Formula & Symmetry & Method & Remark & Mixing energy relative to CdScAsS and CdScAsSe in the R3m structure [meV/atom] \\
\hline
monoclinic Sc3Cd3As3Se2S & Cm, no. 8 & HSE06 & doubtful: it includes the strain energy of another functional's geometry & 0.026 \\
Cd3Sc3As3SeS2 & Cm & HSE06 & doubtful: it includes the strain energy of another functional's geometry & 0.036 \\